* Ba₅NbN₅ (space group #57): r2SCAN shear modulus G 23.3 GPa, Young's modulus 62.5 GPa, Poisson's ratio 0.34, ρ 5.77 g/cc, hydrostatic bulk modulus 66.2 GPa, A^U 0.20
* Pd(SeO3)2 (space group P21/c): r2SCAN shear modulus G 23.9 GPa, Young's modulus 59.8 GPa, Poisson's ratio 0.25, ρ 4.61 g/cc, hydrostatic bulk modulus 34.9 GPa, A^U 3.8